According to r²SCAN+rVV10, the reaction F* + H* → HF(g) (recombinative desorption) at neighbouring atoms of two dimers in one row (Ge-F and Sn-H) on otherwise H-covered Ge(001)-2×1 (2.56 nm² cell) has a d(F–H) at the TS (bond formed) of 1.25 Å, a TS bond length of the Sn–H bond that is cleaved of 2.00 Å, a TS bond length of the Ge–F bond that is cleaved of 1.99 Å and a lower bound on the imaginary vibrational wavenumber of the transition state of 1057 1/cm.